Calculated properties

Calculations on Al<sub>5</sub>Bi<sub>3</sub>O<sub>12</sub> (space group Ia-3d) with r²SCAN yield a nearest neighbours (Al–O) of 1.78 Å and a nearest neighbours (Bi–O) of 2.40 Å. With r2SCAN+U, we obtain for FeLi<sub>2</sub>SiO<sub>4</sub> (space group Pmn2<sub>1</sub>) a nearest neighbours (Si–O) of 1.63 Å, a nearest neighbours (Li–O) of 1.93 Å and a nearest neighbours (Fe–O) of 1.99 Å. With r²SCAN, we obtain for Mn<sub>2</sub>GeSe<sub>4</sub> olivine a nearest neighbours (Ge–Se) of 2.34 Å and a nearest neighbours (Mn–Se) of 2.64 Å. With r2SCAN+rVV10, we obtain for Ba(OH)Cl·2H<sub>2</sub>O (space group P4/nmm) a nearest neighbours (O–H) of 0.96 Å, a nearest neighbours (Ba–O) of 2.76 Å and a nearest neighbours (Ba–Cl) of 3.17 Å. With r²SCAN, we obtain for Ta<sub>2</sub>Ba<sub>5</sub>O<sub>9</sub>Cl<sub>2</sub> (space group P6<sub>3</sub>/mmc) a nearest neighbours (Ta–O) of 1.89 Å, a nearest neighbours (Ba–O) of 2.54 Å and a nearest neighbours (Ba–Cl) of 3.13 Å. Calculations on Zn2(SeO3)F2 (space group Pnma) with r²SCAN yield a nearest neighbours (Se–O) of 1.70 Å, a nearest neighbours (Zn–O) of 2.03 Å and a nearest neighbours (Zn–F) of 2.06 Å. With r²SCAN, we obtain for Ga<sub>3</sub>InN<sub>4</sub> (space group P3m1) a nearest neighbours (Ga–N) of 1.92 Å and a nearest neighbours (In–N) of 2.08 Å. Calculations on NiMoF6 (space group R-3) with r2SCAN+U yield a nearest neighbours (Mo–F) of 1.97 Å and a nearest neighbours (Ni–F) of 2.00 Å. Calculations on Sr<sub>7</sub>H<sub>12</sub>Cl<sub>2</sub> (space group P-6) with r²SCAN yield a nearest neighbours (Sr–H) of 2.39 Å and a nearest neighbours (Sr–Cl) of 3.11 Å. Calculations on ThSi2-type YSi2 (space group I41/amd) with r²SCAN yield a nearest neighbours (Si–Si) of 2.34 Å and a nearest neighbours (Y–Si) of 3.06 Å. Calculations on KBS<sub>2</sub> (space group R-3c) with r²SCAN yield a nearest neighbours (B–S) of 1.77 Å and a nearest neighbours (K–S) of 3.23 Å. Calculations on Zr<sub>4</sub>MgN<sub>5</sub> (space group I4/m) with r²SCAN yield a nearest neighbours (Mg–N) of 2.25 Å and a nearest neighbours (Zr–N) of 2.26 Å. Calculations on ZnF<sub>3</sub> (space group R-3c) with r²SCAN yield a nearest neighbours (Zn–F) of 1.92 Å. With r²SCAN, we obtain for Sc<sub>2</sub>AsS (space group R-3m) a nearest neighbours (Sc–S) of 2.67 Å and a nearest neighbours (Sc–As) of 2.68 Å. With r2SCAN+rVV10, we obtain for CdHg<sub>3</sub>Se<sub>4</sub> (space group Pmn2<sub>1</sub>) a nearest neighbours (Cd–Se) of 2.64 Å and a nearest neighbours (Hg–Se) of 2.66 Å. With r²SCAN, we obtain for NiCN2 (space group P63/mmc) a nearest neighbours (C–N) of 1.23 Å and a nearest neighbours (Ni–N) of 2.11 Å.